Simulation summary

P63mc InN containing 2.0×10²¹ cm⁻³ of S_N substitutional defects (6.25% of N sites), periodic charge-neutral doping, pristine r2SCAN lattice constants, SOC not included
functional: HSE06 on r2SCAN geometries
remark: this method missed its lab check
cc component of the optical mass tensor for undoped host bands rigidly filled to the same electron density: 0.496 m₀
conductivity effective mass perpendicular to c (pristine host, rigid-band model, same electron density): 0.536 m₀

B-substituted Si3Ge (P-4m2, 1.04% of Si atoms replaced, dopant density 3.8×10²⁰ cm⁻³), ordered alloy, periodic neutral dopants, site beside 4 Si, r2SCAN lattice of the undoped material, site symmetry -42m, SOC not included
functional: r²SCAN
remark: the same calculation in HSE06 missed its lab check; another form is close in energy, and other methods may prefer it
c-axis optical mass m*_opt (undoped host, rigid bands, same hole concentration): 0.322 m₀
m_opt,⊥c of the pristine host under rigid-band hole doping to the same carrier concentration: 0.325 m₀

wz-CdSe (P6_3mc) with Br substituting on 6.25% of the Se sites, 1.1×10²¹ cm⁻³, without spin-orbit coupling, r2SCAN+rVV10 cell size and shape kept as before doping, periodically spaced neutral dopants
functional: TASK on r2SCAN geometries
remark: the same calculation in HSE06 missed its lab check
cc component of the optical mass tensor for undoped host bands rigidly filled to the same electron density: 0.441 m₀
conductivity effective mass perpendicular to c (pristine host, rigid-band model, same electron density): 0.492 m₀

R3m-structured InGaZnO4 with 4.9×10²⁰ Zr atoms per cubic centimeter in place of 4% of its Zn atoms, ordered uncharged dopants in a crystal with separate gallium and zinc layers, r2SCAN-optimized lattice of the undoped material, spin-orbit effects ignored
functional: LAK on r2SCAN geometries
remark: the same calculation in HSE06 missed its lab check
cc component of the optical mass tensor for undoped host bands rigidly filled to the same electron density: 0.426 m₀
conductivity effective mass perpendicular to c (pristine host, rigid-band model, same electron density): 0.412 m₀

Zn2SnO4 (P4122) with W on 3.12% of the Zn sites (7.7×10²⁰ cm⁻³), periodic array of neutral dopants, site beside 6 O, at the undoped r2SCAN lattice, site symmetry 2, no spin-orbit coupling
functional: r²SCAN
remark: the same calculation in HSE06 missed its lab check
cc component of the optical mass tensor for undoped host bands rigidly filled to the same electron density: 0.403 m₀
conductivity effective mass perpendicular to c (pristine host, rigid-band model, same electron density): 0.397 m₀

Sb-doped rutile GeO2 (P42/mnm) with 4.17% of the Ge sites substituted (1.5×10²¹ cm⁻³), periodic charge-neutral doping, pristine r2SCAN lattice constants, SOC not included
functional: HSE06 on r2SCAN geometries
remark: this method missed its lab check
cc component of the optical mass tensor for undoped host bands rigidly filled to the same electron density: 0.408 m₀
conductivity effective mass perpendicular to c (pristine host, rigid-band model, same electron density): 0.510 m₀

P63mc ZnO containing 1.2×10²¹ cm⁻³ of P_Zn substitutional defects (2.78% of Zn sites), q = 0 dopants in a periodic supercell, undoped-host r2SCAN lattice parameters, site symmetry C_s, scalar-relativistic
functional: HSE06 on r2SCAN geometries
remark: this method missed its lab check; another form is close in energy, and other methods may prefer it
cc component of the optical mass tensor for undoped host bands rigidly filled to the same electron density: 0.435 m₀
conductivity effective mass perpendicular to c (pristine host, rigid-band model, same electron density): 0.453 m₀

SnO2 (P42/mnm) with I on 3.12% of the O sites (1.7×10²¹ cm⁻³), periodic array of neutral dopants, at the undoped r2SCAN lattice, site symmetry m, no spin-orbit coupling
functional: HSE06 on r2SCAN geometries
remark: this method missed its lab check; the host is distorted throughout the cell; another form is close in energy, and other methods may prefer it
cc component of the optical mass tensor for undoped host bands rigidly filled to the same electron density: 0.376 m₀
conductivity effective mass perpendicular to c (pristine host, rigid-band model, same electron density): 0.463 m₀

wurtzite CdSe, space group P6₃mc (No. 186), doped with Ga at 2.78% of the Cd sites (4.9×10^20 cm^-3), without spin-orbit coupling, r2SCAN+rVV10 cell size and shape kept as before doping, periodically spaced neutral dopants
functional: TASK on r2SCAN geometries
remark: the same calculation in HSE06 missed its lab check
cc component of the optical mass tensor for undoped host bands rigidly filled to the same electron density: 0.311 m₀
conductivity effective mass perpendicular to c (pristine host, rigid-band model, same electron density): 0.357 m₀

Ta-doped InGaZnO4 (R3m, 11.1% of Zn sites substituted, 1.4×10²¹ cm⁻³), Ga and Zn ordered into separate layers, periodic C_1h impurity centers in the neutral charge state, lattice vectors from r2SCAN before doping, SOC off
functional: TASK on r2SCAN geometries
remark: the same calculation in HSE06 missed its lab check; another form is close in energy, and other methods may prefer it
cc component of the optical mass tensor for undoped host bands rigidly filled to the same electron density: 1.08 m₀
conductivity effective mass perpendicular to c (pristine host, rigid-band model, same electron density): 0.531 m₀

wurtzite CdSe, space group P6₃mc (No. 186), doped with Br at 2.78% of the Se sites (4.9×10^20 cm^-3), without spin-orbit coupling, r2SCAN+rVV10 cell size and shape kept as before doping, periodically spaced neutral dopants
functional: r²SCAN
remark: the same calculation in HSE06 missed its lab check
cc component of the optical mass tensor for undoped host bands rigidly filled to the same electron density: 0.311 m₀
conductivity effective mass perpendicular to c (pristine host, rigid-band model, same electron density): 0.345 m₀

P63mc ZnO containing 1.2×10²¹ cm⁻³ of Bi_Zn substitutional defects (2.78% of Zn sites), periodic charge-neutral doping, pristine r2SCAN lattice constants, SOC not included
functional: r²SCAN
remark: the same calculation in HSE06 missed its lab check
cc component of the optical mass tensor for undoped host bands rigidly filled to the same electron density: 0.457 m₀
conductivity effective mass perpendicular to c (pristine host, rigid-band model, same electron density): 0.477 m₀